Simulation summary

fcc-Rh(111)/S/fcc-Rh(111) with an interfacial S areal density of 7.1 nm⁻², bottom to top, close-packed rows parallel, leads twinned; RPBE (remark: the same calculation in r2SCAN missed its lab check; an idealized interface; the parted faces rebuild); work of separation (at the weakest cut) 1.70 J/m²
(33-62) TB in WC-type TaN; GGA-PBEsol (remark: not checked against measurements; the cut leaves faces that lie above the crystal's plain ones); work of separation 4.78 J/m²
Σ7 (321)[-111] symmetric tilt grain boundary in fcc Ir; RPBE (remark: not checked against measurements); work of separation 3.86 J/m²
Σ11 (110) twist grain boundary in fcc Cu; RPBE (remark: not checked against measurements); work of separation 2.00 J/m²
Σ35 (513)[11-2] symmetric tilt grain boundary in rock-salt TiC; r2SCAN meta-GGA (remark: not checked against measurements); work of separation 4.08 J/m²
MoSi2(110)/B/MoSi2(110) contact (C11b leads, 7.1 B atoms/nm²), layers listed bottom to top, close-packed directions aligned; GGA-PBEsol (remark: the same calculation in r2SCAN missed its lab check; an idealized interface; a lower structure may exist); work of separation (at the weakest cut) 3.79 J/m²
Σ37 (743)[-111] symmetric tilt grain boundary in diamond-cubic Si; r2SCAN meta-GGA (remark: not checked against measurements; may depend on the cell's size); work of separation 2.44 J/m²
(314) twin boundary in WSi2 with the C11b structure; RPBE (remark: not checked against measurements); work of separation 2.64 J/m²
3.5 C atoms per nm² between two hcp Ru(0001) crystals, layers listed bottom to top, close-packed directions aligned; GGA-PBEsol (remark: the same calculation in r2SCAN missed its lab check; an idealized interface); work of separation (at the weakest cut) 5.44 J/m²
Σ5 (110)/(7-10)[001] asymmetric tilt grain boundary in bcc Mo; r2SCAN meta-GGA (remark: not checked against measurements); work of separation 4.26 J/m²
Σ83 (735)[11-2] symmetric tilt grain boundary in rock-salt TaC; GGA-PBEsol (remark: not checked against measurements); work of separation 4.43 J/m²
Σ41 (540)[001] symmetric tilt grain boundary in bcc W; GGA-PBEsol (remark: not checked against measurements); work of separation 5.73 J/m²
the (11-24) twin boundary in WC-type WC; r2SCAN meta-GGA (remark: not checked against measurements; a lower structure may exist); work of separation 5.13 J/m²
Σ17 (530)[001] symmetric tilt grain boundary in CsCl-type RuAl; RPBE (remark: not checked against measurements; may depend on the cell's size); work of separation 3.06 J/m²
the Σ7 (321)[-111] symmetric tilt grain boundary in fcc Al; r2SCAN meta-GGA (remark: not checked against measurements); work of separation 1.57 J/m²
the Σ3 (77-8)/(-1-14)[1-10] asymmetric tilt grain boundary in bcc Ta; r2SCAN meta-GGA (remark: not checked against measurements; the work of separation may be too high; may not be converged); work of separation 5.36 J/m²
(11-24)[1-100] symmetric tilt grain boundary in AlB2-type TiB2; r2SCAN meta-GGA (remark: not checked against measurements; a lower structure may exist; the cut leaves faces that lie above the crystal's plain ones); work of separation 4.98 J/m²
the (501)[010] symmetric tilt grain boundary in β-Sn; RPBE (remark: not checked against measurements; a lower structure may exist; may depend on the cell's size); work of separation 0.46 J/m²
B20 CoSi(001)/Cl/B20 CoSi(001) junction with 7.8 Cl atoms/nm², layers listed bottom to top, close-packed directions aligned; GGA-PBEsol (remark: the same calculation in r2SCAN missed its lab check; an idealized interface); work of separation (at the weakest cut) 0.57 J/m²
Σ3 asymmetric [1-10] tilt GB with boundary planes (55-1) and (117) in CsCl-type RhAl; RPBE (remark: not checked against measurements); work of separation 2.82 J/m²
Σ3 (22-1)/(001)[1-10] asymmetric tilt grain boundary in fluorite CoSi2; r2SCAN meta-GGA (remark: not checked against measurements; may include another fault beside the boundary; a lower structure may exist; may not be converged); work of separation 3.52 J/m²
(211) twin interface in monoclinic HfO2; HSE06 hybrid DFT (remark: not checked against measurements; may depend on the cell's size); work of separation 1.85 J/m²
the Σ31 (651)[-111] symmetric tilt grain boundary in bcc Nb; RPBE (remark: not checked against measurements; may depend on the cell's size); work of separation 3.31 J/m²
Σ5 (310)[001] symmetric tilt grain boundary in CsCl-type NiAl; RPBE (remark: not checked against measurements); work of separation 2.84 J/m²
Σ3 (110)/(114)[1-10] asymmetric tilt grain boundary in fluorite NiSi2; RPBE (remark: not checked against measurements; the cut leaves faces that lie above the crystal's plain ones); work of separation 1.66 J/m²
the C54 TiSi2(001) / 3.4 N atoms per nm² / C54 TiSi2(001) junction, listed from the bottom up, close-packed rows parallel, with a the shortest axis and c the longest; RPBE (remark: the same calculation in r2SCAN missed its lab check; an idealized interface); work of separation (at the weakest cut) 2.38 J/m²
the coincidence interface of RuAl(110) with Al-terminated α-Al2O3(0001), matched at 8:5 surface cells, rotated by 0°, Al2O3 strained by 2.3% and 0.3%; r2SCAN+rVV10 (remark: the same calculation in r2SCAN missed its lab check; an idealized interface; a lower structure may exist; the conductor's atoms have changed the termination; the work of separation splits a layer arbitrarily; the interface was relaxed in a higher electronic state); work of separation (each face keeping its interfacial atoms) 2.92 J/m²
Σ13[001](510) symmetrical tilt grain boundary in FCC silver; GGA-PBEsol (remark: not checked against measurements); work of separation 1.73 J/m²
Σ83 (735)[11-2] symmetric tilt grain boundary in CsCl-type IrAl; GGA-PBEsol (remark: not checked against measurements); work of separation 3.50 J/m²